formula; case; method; remark; result
CH₃CCHC(CH₃)O* dissociation to CH₃CCHCCH₃* + O* on the IrAl(110) surface exposing both Al and Ir; -; rev-vdW-DF2; not checked against measurements; ΔE of reaction with adsorbates at infinite separation -0.52 eV
OH-terminated amorphous Al₂O₃ (7.2 OH nm⁻²); reaction O-H* + acetone → O-(acetone·H)*, cell footprint 1.11 nm²; rev-vdW-DF2//r²SCAN+rVV10; "not checked against measurements; includes a surface proton's move; one patch of a glass that a learned potential made; the slab has a lower form"; E(adsorbed products) − E(separated reactants) 0.06 eV
elementary step Co(CH₃NC(CH₂)NCH₃)_ad → Co_ad + CH₃NC(CH₂)NCH₃_ad on silicon-terminated CoSi₂(111); -; r²SCAN+rVV10//rev-vdW-DF2; this method puts whole depositions too far uphill; ΔE of reaction with adsorbates at infinite separation -0.51 eV
clean Si(001)-2×1; "reaction GaCl3(g) → GaCl2* + Cl* (dissociative adsorption; the two halves go to the two atoms of one dimer) at whichever two nearby dimer atoms give the lowest path (bare Si and bare Si), 2.36 nm² cell"; RPBE//r²SCAN+rVV10; not checked against measurements; energy of reaction, from isolated reactants to product -2.03 eV
amorphous Si₃N₄ with 4.3×10¹⁴ cm⁻² NH₂ and 4.3×10¹⁴ cm⁻² NH; "reaction N-H* + MoO2(acac)2 → N-MoO2(acac)* + Hacac (MoO2(acac)2 = bis(acetylacetonato)dioxomolybdenum) at a full inhibitor layer of acetic acid (bound by AcOH + NH2* → C2H3O2* + NH3; 4.3 per nm²), cell footprint 1.16 nm²"; HSE06-D3(BJ)//r²SCAN+rVV10; "not checked against measurements; its edge-sharing tetrahedra may be unusually reactive; one patch of a glass that a learned potential made; the slab has a lower form"; "E(adsorbed products) − E(separated reactants) 0.03 eV; ΔEr for non-interacting reactants going to non-interacting products -0.21 eV"
H-passivated Ge(100)-2×1 with each dimer atom bonded to one H; reaction Ge-H* + GeCl4 → Ge-GeCl3* + HCl, cell footprint 1.28 nm²; HSE06-D3(BJ)//r²SCAN+rVV10; not checked against measurements; ΔEr for non-interacting reactants going to non-interacting products -0.71 eV
bare Ru(0001); "reaction Ru(PhEt)(Et-chd) → Ru(PhEt)* + Et-chd* (Ru(PhEt)(Et-chd) = (1-ethyl-1,4-cyclohexadiene)(ethylbenzene)ruthenium) at a full inhibitor layer of butanal (bound by butanal → C4H7O* + ½ H2; 3.8 per nm²), less one molecule per cell,, 1.57 nm² cell"; r²SCAN+rVV10; "not checked against measurements; a spectator ligand has slipped on or left its metal; the inhibitors move aside, over an unknown barrier"; E(adsorbed products) − E(separated reactants) -1.25 eV
reaction Ta(HN(CH3)2)(N(CH3)2)3(NH)* → Ta(N(CH3)2)3(NH)* + HN(CH3)2* on N-terminated ε-TaN(10-11); -; optB88-vdW//rev-vdW-DF2; this method puts whole depositions too far uphill; ΔE of reaction with adsorbates at infinite separation -2.27 eV
clean molybdenum (110) surface; reaction Hf(MeCp)2Me(OMe) → Hf(MeCp)2(OMe)* + Me* (Hf(MeCp)2Me(OMe) = methoxo(methyl)bis(methylcyclopentadienyl)hafnium), cell footprint 1.12 nm²; RPBE//r²SCAN+rVV10; not checked against measurements; reaction energy to the adsorbed products relative to the separated reactants (annealed surface) -0.06 eV
OH-terminated amorphous HfO₂ (6.7 OH nm⁻²); reaction RuCp2 → Ru(C5H5)* + C5H5* (RuCp2 = bis(cyclopentadienyl)ruthenium), cell footprint 1.19 nm²; ωB97M-V//r²SCAN+rVV10; "not checked against measurements; one patch of a glass that a learned potential made"; E(adsorbed products) − E(separated reactants) 0.99 eV
silanol-terminated SiO₂(101) in the α-cristobalite structure, αOH = 4.9 OH/nm² (single silanols only); "reaction O-Ta(NMe2)4* + H → O-Ta(NMe2)3* + HNMe2 (ligand's removal by a hydrogen atom; following O-H* + Ta(NMe2)5 → O-Ta(NMe2)4* + HNMe2; the grafted Ta is bonded to one O of the surface), cell cross-section 1.63 nm² parallel to the surface"; HSE06-D3(BJ)//r²SCAN+rVV10 with a ωB97M-V cluster correction; "not checked against measurements; other bonds change too"; "energy change on going from the separated reactants to the separated products -1.05 eV; reaction energy from separated reactants to adsorbed products, before desorption -2.08 eV; energy needed to release the adsorbed product into the gas phase 1.03 eV"
reaction CHC* → CH* + C* on Co/Si-terminated CoSi(100) precovered with 12.8 Si per nm²; 1.17 nm² of surface per periodic cell; RPBE//rev-vdW-DF2; "not checked against measurements; the surface itself rearranges; the products may have a lower form, or attract"; ΔE of reaction with adsorbates at infinite separation 0.32 eV
amorphous-phase Hf₂Si₂O₅N₂; reaction Hf-O + H2O → Hf-OH + H-O of one molecule with one Hf-O bond, for one 2.21 Å Hf–O bond chosen for its low-energy transition state, attacked Hf coordinated by 6 O, leaving O by 3 Hf, Hf–O–Hf angles 99° and 137° to that bond; PBE0-D3(BJ) on r²SCAN+rVV10 geometries; "the same calculation in r2SCAN+rVV10 missed its lab check on reaction energies; a learned potential made the glass; other bonds change too; the search is unsure in glasses with a metal; the attacked bond doesn't fully break"; ΔrE relative to the infinitely separated molecule and glass, negative if exoergic -1.73 eV
loss of a C atom from CH₃C(C)(CH₂)NH₂* to the Co(0001) surface, leaving CH₃C(CH₂)NH₂* + C*; -; rev-vdW-DF2; not checked against measurements; ΔE of reaction with adsorbates at infinite separation 0.03 eV
OH-terminated amorphous TiO₂ (4.1 OH nm⁻²); reaction O-H* + HfCp2Cl2 → O-Hf(C5H5)2Cl* + HCl (HfCp2Cl2 = dichlorobis(cyclopentadienyl)hafnium), cell footprint 1.46 nm²; HSE06-D3(BJ)//r²SCAN+rVV10; "not checked against measurements; one patch of a glass that a learned potential made"; "E(adsorbed products) − E(separated reactants) -1.24 eV; ΔEr for non-interacting reactants going to non-interacting products -0.57 eV; ΔE_rxn (separated reactants → separated products, surface annealed) -0.83 eV; energy cost of desorbing the volatile by-product 0.67 eV"
reaction TiBr4* + SiH3* → TiBr3* + SiH3Br* on Si-terminated TiSi(210) (axes b < c < a); -; rev-vdW-DF2; this method puts whole depositions too far uphill; ΔE of reaction with adsorbates at infinite separation -0.07 eV
the reaction Ir(C2H4)2(acac)* + O* → Ir(CH3C(O)CC(CH3)O)(C2H4)2* + OH* on Ir(211); acac: acetylacetonate; r²SCAN+rVV10//rev-vdW-DF2; this method puts whole depositions too far uphill; ΔE of reaction with adsorbates at infinite separation -1.44 eV
bare TiN(100); "reaction [CH3S]* + MoCl5 → Cl* + [CH3S]MoCl4 at a full inhibitor layer of methanethiol (bound by MeSH → CH3S* + ½ H2; 6.2 per nm²), 1.78 nm² cell"; optB88-vdW//r²SCAN+rVV10; "not checked against measurements; its electronic state is in doubt; other bonds change too"; E(adsorbed products) − E(separated reactants) -1.36 eV
H₂* dissociation to 2 H* on Rh(211); -; RPBE//rev-vdW-DF2; not checked against measurements; ΔE of reaction with adsorbates at infinite separation -0.48 eV
the reaction SiI* → I* + Si* on Ni-terminated δ-Ni2Si(100) (axes b < a < c); -; rev-vdW-DF2; "not checked against measurements; a bond is so stretched that an adsorbate may be little more than its pieces; the surface itself rearranges"; ΔE of reaction with adsorbates at infinite separation -0.52 eV
the reaction SiH2F* → SiHF* + H* on Ni/Si-terminated NiSi(111); -; r²SCAN+rVV10//rev-vdW-DF2; not checked against measurements; ΔE of reaction with adsorbates at infinite separation -0.66 eV
the reaction chd* → cyclo[CH2CHCHCHCHCH]* + H* on Si-terminated tetragonal MoSi2(112); chd: 1,3-cyclohexadiene; r²SCAN+rVV10//rev-vdW-DF2; not checked against measurements; ΔE of reaction with adsorbates at infinite separation 0.08 eV
AlN(0001) with θ(NH₂) = 0.75 and θ(NH₃) = 0.25 per top-layer Al atom; reaction Hacac → C5H7O2* + H* (Hacac = acetylacetone (enol)), cell footprint 1.00 nm²; HSE06-D3(BJ)//r²SCAN+rVV10; "not checked against measurements; the polar slab has an unscreened field"; E(adsorbed products) − E(separated reactants) -0.57 eV
Al(CH₂CHCH₂)(C₂H₅)₂(a) → Al(CH₂CHCH₂)(C₂H₅)(a) + C₂H₅(a), NiAl(110), Al/Ni termination; -; rev-vdW-DF2; this method puts whole depositions too far uphill; ΔE of reaction with adsorbates at infinite separation 0.10 eV